Simulation summary

ordered CrP₀.₅As₀.₅ (P6̄m2), at 6 GPa; DFT-PBE; net moment 1.0 μB per atom